Computed values

1. CsBr2F (P21/m): r2SCAN+rVV10 calculated smallest valence-to-conduction band separation at the same k-point 2.73 eV
2. wurtzite-derived orthorhombic ZnSnN2 (Pna21): DFT-HSE06 calculated smallest valence-to-conduction band separation at the same k-point 1.34 eV
3. Rb3TlF6 (I4/mmm): DFT-HSE06 calculated smallest valence-to-conduction band separation at the same k-point 5.87 eV
4. orthorhombic CaSnO3: r2SCANh calculated smallest valence-to-conduction band separation at the same k-point 4.29 eV, calculated energy gap including spin-orbit interaction 4.18 eV, crystal density 5.60 g/cc, energy above the lowest-energy combination of other phases -28 meV atom⁻¹; vs measured: band gap 4.4 eV (orthorhombic perovskite), density 5.572 g/cm³ (perovskite type, X-ray cell volume)